r2SCAN run on cubic In2Zn (space group Fm-3m) (remark: doubtful) finished: mean Fermi velocity = 13.77 10⁵ m/s
r2SCAN+rVV10 run on B2 AlIr (space group Pm-3m) (remark: doubtful) finished: mean Fermi velocity = 4.690 10⁵ m/s
PBEsol run on VPd3 (space group Pm-3m), +4.5% uniaxial strain along [001], other dimensions held (remark: doubtful) finished: mean Fermi velocity = 2.079 10⁵ m/s
HSE06 run on tetragonal GaNi3 (space group I4/mmm) finished: mean Fermi velocity = 4.619 10⁵ m/s, shear modulus (Hill average) = 68.03 GPa, Young's modulus (Hill average) = 182.8 GPa, elastic constant C11 = 279.3 GPa, elastic constant C12 = 120.3 GPa, elastic constant C13 = 183.4 GPa
PBEsol run on γ′-Co3Ti, +0.8% uniaxial strain along [111] finished: mean Fermi velocity = 2.405 10⁵ m/s, largest spin moment on one atom = 1.115 μB, energy relative to the unstrained cell = 0.694 meV/atom, uniaxial stress, positive in tension = 2.662 GPa
PBEsol run on L12 AuCu3 (remark: doubtful) finished: mean Fermi velocity = 8.251 10⁵ m/s
r2SCAN run on rhombohedral SnAgAu2 (space group R3m) (remark: doubtful) finished: mean Fermi velocity = 10.46 10⁵ m/s
HSE06 run on rhombohedral IrLa2Ba (space group R-3m), +0.5% biaxial strain in the (0001) plane (remark: doubtful) finished: mean Fermi velocity = 3.529 10⁵ m/s
LDA run on trigonal Nb2C (space group P-3m1) (remark: doubtful) finished: mean Fermi velocity = 2.792 10⁵ m/s
PBEsol run on orthorhombic SnAuCuAg (space group Pmmm) (remark: doubtful) finished: mean Fermi velocity = 11.12 10⁵ m/s
PBEsol run on trigonal GaInNSb (space group P3m1) (remark: doubtful) finished: mean Fermi velocity = 3.941 10⁵ m/s
HSE06 run on rhombohedral AuIrBa2 (space group R3m), +2.4% biaxial strain in the (0001) plane finished: mean Fermi velocity = 2.388 10⁵ m/s
r2SCAN run on TiC (space group P-6m2) (remark: doubtful) finished: mean Fermi velocity = 2.524 10⁵ m/s
revTPSS run on tetragonal FeSc2Mg (space group P4/mmm), +2% biaxial strain in the (001) plane (remark: doubtful) finished: mean Fermi velocity = 3.137 10⁵ m/s, energy relative to the unstrained cell = 6.236 meV/atom
GW (G0W0 from PBEsol) run on RuSi (space group Fm-3m) (remark: doubtful) finished: mean Fermi velocity = 3.330 10⁵ m/s
PBEsol run on NaCl-type PuSb finished: mean Fermi velocity = 0.679 10⁵ m/s, spin polarisation near the Fermi level = 97.27 %, largest spin moment on one atom = 4.842 μB, energy relative to the Pm-3m structure = -7.34 meV/atom [expt.: ordered moment = 0.75 μB (NaCl type, for Pu, ferromagnetic phase)]
r2SCAN run on cubic InCuAuHf (space group F-43m) (remark: doubtful) finished: mean Fermi velocity = 7.370 10⁵ m/s
HSE12s run on cubic ordered Cd0.5Zn0.5 (space group Pm-3m) (remark: doubtful) finished: mean Fermi velocity = 16.63 10⁵ m/s
AM05 run on Cu2SnSb (space group P-6m2), on the lattice of Ni2SnSb (remark: doubtful) finished: mean Fermi velocity = 9.279 10⁵ m/s
SCAN run on PbSe (space group Pm-3m) finished: mean Fermi velocity = 4.508 10⁵ m/s
LDA run on zinc-blende HfN (remark: doubtful) finished: mean Fermi velocity = 7.336 10⁵ m/s
PBEsol run on L12 Ni3Sn (space group Pm-3m), -0.5% biaxial strain in the (001) plane finished: mean Fermi velocity = 1.518 10⁵ m/s, energy relative to the unstrained cell = 0.572 meV/atom, mean in-plane stress, positive in tension = -1.371 GPa
r2SCAN run on tetragonal Ga2ZnTa (space group P4/mmm), on the lattice of TaZnAl2 (remark: doubtful) finished: mean Fermi velocity = 6.386 10⁵ m/s
LAK run on tetragonal Pt2NbLi (space group P4/mmm) (remark: doubtful) finished: mean Fermi velocity = 5.653 10⁵ m/s